Within SevenNet-l3i5 (machine-learned potential), neutral antisite Pt on the W sublattice (PtW) (next to 4 Ni and 8 W) in W6PtNi (P4/mmm, No. 123) (32-atom cell, chemical potentials of the pure elements) is found to have a formation energy of -0.35 eV.
A C-on-N substitution (CN) in CaRuBN (P4/nmm, No. 129) (1 out of 8) was studied in MACE-MPA-0 (machine-learned potential), where its substitution energy equals 3.07 eV.
Within HSE06, a (100)-oriented MgAg2GeSe4 surface (I-4, No. 82) (14.8 Å slab) is found to have a theoretical band gap of 1.66 eV.
A neutral vacant N site (VN) (site 1 of 3) in Ta6Nb2CN3 (P2/m, No. 10) (24-atom cell, chemical potentials of the pure elements) was studied in r²SCAN, where its formation energy equals 2.93 eV.
A Co-on-Nb substitution (CoNb) in rhombohedral KNbO3 (R3m, No. 160) (1 out of 7) was studied in PBEsol, where its net spin moment of the cell equals 2 μB and its largest spin moment on one atom equals 1.121 μB.
A K dopant on a Ti site in C15 TiCo2 (1 out of 8) was studied in r²SCAN, where its substitution energy equals 5.41 eV.
A neutral Zr vacancy in Zr2RhNiCu2In2 (P-4m2) (32-atom cell) was studied in r²SCAN, where its density of states within about 0.4 eV of the Fermi level equals 0.590 states/eV per atom.
Within MACE-MPA-0 (machine-learned potential), N substituting for C (next to 3 Si and 1 Ti) in NbTi2Si2C5 (P3m1) (1 in 15) is found to have a substitution energy of -1.84 eV.
A Sc-on-Zr substitution (ScZr) (site 1 of 2) in HfZr2TiSe8 (P3m1, No. 156) (1 out of 8) was studied in r²SCAN+rVV10, where its substitution energy equals 0.17 eV.
a (010)-oriented CsK2Cl3 surface (Immm, No. 71) (9.8 Å slab) was studied in HSE12 (remark: doubtful: it includes the strain energy of another functional's geometry), where its surface energy equals 0.09 J/m².
The (010) surface of Zr2FeSi2 (C2/m) (3.9 Å film) was studied in SG4, where its surface energy equals 2.66 J/m².
A Bi-on-Si substitution (BiSi) in Co2PdSi2 (P4/mbm, No. 127) (1 out of 12) was studied in r²SCAN, where its lattice constant a equals 6.713 Å, its lattice constant c equals 2.666 Å, its mean distance from the doped site to its 11 nearest neighbours equals 2.640 Å and its change in volume per atom equals 4.279 %.